According to hybrid DFT (HSE06), the (110) surface of Sr2MgAg (space group P4/mmm, no. 123) (11.1 Å thick layer) (remark: doubtful) has an electronic density of states near the Fermi level (within about 0.2 eV) of 0.656 states/eV per atom.
According to hybrid DFT (HSE06), the (110) surface of Zr2Ta2Rh (space group I4/mmm, no. 139) (7.0 Å thick layer) has an electronic density of states near the Fermi level (within about 0.2 eV) of 0.670 states/eV per atom.
At the DFT (LDA) level, the (010) surface of La2PtGa (space group P21/m, no. 11) (13.0 Å thick layer) shows an electronic density of states near the Fermi level (within about 0.2 eV) of 1.073 states/eV per atom.
At the OFR2 level, the (0001) surface of Co2Sn3 (space group P63/mmc, no. 194) (12.6 Å thick layer) shows an electronic density of states near the Fermi level (within about 0.2 eV) of 0.702 states/eV per atom.
According to DFT (LDA), Ti2CAs (space group R-3m, no. 166) has an electronic density of states near the Fermi level (within about 0.2 eV) of 0.699 states/eV per atom and a mean Fermi velocity ⟨vF⟩ of 3.077 10⁵ m/s.
At the HISS level, the (110) surface of RuZn4 (space group I4/m, no. 87) (4.4 Å thick layer) shows an electronic density of states near the Fermi level (within about 0.2 eV) of 0.293 states/eV per atom.
At the hybrid DFT (HSE06) level, the (110) surface of Pd8Sn (space group I4/mmm, no. 139) (5.9 Å thick layer) shows an electronic density of states near the Fermi level (within about 0.2 eV) of 0.476 states/eV per atom.
At the DFT-PBEsol level, the (100) surface of NbMoN (space group P4/nmm, no. 129) (10.8 Å thick layer) shows an electronic density of states near the Fermi level (within about 0.2 eV) of 0.527 states/eV per atom.
At the r2SCAN+rVV10 level, the (10-10) surface of Sc4PdNi2Zn (space group R-3m) (6.5 Å film) shows an electronic density of states near the Fermi level (within about 0.2 eV) of 0.767 states/eV per atom.
At the r2SCAN+SOC level, the (10-10) surface of Sr6RhSb2 (space group P-62m, no. 189) (22.5 Å thick layer) shows an electronic density of states near the Fermi level (within about 0.2 eV) of 0.575 states/eV per atom.
According to hybrid DFT (HSE06), a (100) surface slab of Pd2Au2Bi (slab thickness of about 14 Å, surface indexed in the ordered cell) has an electronic density of states near the Fermi level (within about 0.2 eV) of 0.365 states/eV per atom.
According to HSE03, IrNi5 (space group P-62m) has an electronic density of states near the Fermi level (within about 0.2 eV) of 0.472 states/eV per atom, a DOS spin polarization near EF of -54.16 % and a maximum atom-resolved spin moment of 0.966 μB.